First-principles data

Crystal, Symmetry, Method, Formation energy [eV per atom]
GaZr2MoN5, P1, r²SCAN, -1.2
CsRb2As, "Fm-3m, #225", r²SCAN, -0.4
BiRuTaO7, "P21, #4", r2SCAN+rVV10, -1.8
AgFeS2, "Pna21, #33", r²SCAN, -0.4
ScRhB, "P-62m, #189", r²SCAN, -0.8
MoMn3As3, "Cmcm, #63", r2SCAN+rVV10, -0.3
Na2AgSiO4, P4/nmm, r²SCAN, -1.8
Ba6Si, "P-1, #2", r²SCAN, -0.2
SiO2(NO2)(NO3), R-3m, r2SCAN+rVV10, -1.0
YMgScZrO6, "R3, #146", r²SCAN, -3.6
Hg2S2O7, "C2, #5", r²SCAN, -1.1
La2Cu2O5, "Pnma, #62", r2SCAN+U, -2.4